Computed values

## MgAl2Te4 (R-3m)
DFT (LDA) results
average electron effective mass: 0.14 m₀

## KPd2H (Fd-3m)
DFT-r2SCAN results
average electron effective mass: 0.37 m₀

## Cd3HgSSe3 (Pm)
r²SCAN-L results
average electron effective mass: 0.06 m₀

## InAl2PAs2 (I-4m2, No. 119)
DFT (LDA) results
average electron effective mass: 0.11 m₀

## LiScBr4 (P2/m, No. 10)
rVV10 results
remark: doubtful
average electron effective mass: 1.25 m₀

## Rb2AuCuSe2 (C2/m, No. 12)
PBEsol+D3(BJ) results
average electron effective mass: 0.33 m₀

## Na2CdI4 (Cmmm, No. 65)
DFT-r2SCAN results
remark: doubtful
average electron effective mass: 0.58 m₀

## CdAl4As4S (R3m)
DFT (LDA) results
average electron effective mass: 0.12 m₀

## scandium(III) selenide (Pnma, No. 62)
rVV10 results
remark: doubtful: the gap is so narrow that the bands may be inverted
average electron effective mass: 0.66 m₀

## BaSr2Sc4O9 (R-3m, No. 166)
DFT-r2SCAN results
average electron effective mass: 0.70 m₀

## RbAsTe2 (R3m)
DFT-PBEsol results
average electron effective mass: 0.11 m₀

## InGa5AlP7 (R3m, No. 160)
DFT-PBEsol results
remark: doubtful
average electron effective mass: 0.18 m₀

## ScInAl2N4 (P-4m2)
DFT-r2SCAN results
average electron effective mass: 0.29 m₀

## Tl2SnMg2Te4 (C2/m, No. 12)
MS0 results
average electron effective mass: 0.25 m₀

## Na3AuTe2 (R-3c)
DFT-PBEsol results
average electron effective mass: 0.30 m₀

## Sr4N2HBr (R-3m, No. 166)
DFT (LDA) results
average electron effective mass: 0.78 m₀

## Mg5CdZn2O8 (P4/mmm, No. 123)
LMBJ results
average electron effective mass: 0.46 m₀

## Cu2Al2SSe3 (C2, No. 5)
rVV10+U results
average electron effective mass: 0.14 m₀

## Rb2CaCl4 (I4/mmm)
rSCAN results
average electron effective mass: 0.45 m₀

## CaAl2TiO6 (R-3, No. 148)
DFT-PBEsol results
average electron effective mass: 2.33 m₀

## BaSrMg4As4 (C2/m, No. 12)
DFT-r2SCAN results
remark: doubtful
average electron effective mass: 0.38 m₀

## RbNaZnS2 (C2/c, No. 15)
PBEsol+D3(BJ) results
average electron effective mass: 0.26 m₀

## Sc2InAlN4 (P2/m, No. 10)
DFT (LDA) results
average electron effective mass: 0.48 m₀

## Sr2MgSb2 (Cmc21)
AM05 results
average electron effective mass: 0.28 m₀

## Na2InGaS4 (I-4, No. 82)
HLE17 results
average electron effective mass: 0.45 m₀

## HfTiSnO6 (P312, No. 149)
DFT-PBEsol results
average electron effective mass: 0.82 m₀

## LaPO4 (I41/a)
DFT-HSE06 results
average electron effective mass: 1.69 m₀

## ZnInGaTe4 (I-4, No. 82)
DFT-PBEsol results
average electron effective mass: 0.28 m₀

## MgHfIrAl (F-43m, No. 216)
DFT-r2SCAN results
average electron effective mass: 1.25 m₀

## HgZn4Te5 (R3m, No. 160)
DFT-PBEsol results
average electron effective mass: 0.05 m₀

## Ca3Mg2Cu2As4 (P-3m1, No. 164)
vdW-DF3-opt1 results
remark: doubtful: the gap is so narrow that the bands may be inverted
average electron effective mass: 0.39 m₀

## AgTlGeCl6 (P312, No. 149)
DFT-HSE06 results
average electron effective mass: 1.12 m₀